SOGGA11 gives Cs3KLi2P2 in Pm a CBM effective mass of 0.44 m_e. HISS gives CuRh3 in I4/mmm a calculated E_gap of 0.00 eV. PET-MAD-S 1.6 (machine-learned potential) predicts that Y3Sc2GaN6 in P4/mmm has a shear modulus (VRH average) of 125.1 GPa, a Hill-averaged Young's modulus of 298.8 GPa, a C11 of 336.6 GPa, a C12 of 73.51 GPa, a C13 of 84.11 GPa and a C33 of 309.8 GPa. TASK predicts that Fr2MnI2Cl4 in I4/mmm ((001) plane strained biaxially by +1%) has a largest atomic spin magnetic moment of 3.842 μ_B.